First-principles data

When V_Si^{0} (site 4 of 4) in Si2C3 (Cm) (50-atom simulation cell, Si-rich chemical potentials) is calculated with r²SCAN, the formation energy is 5.00 eV.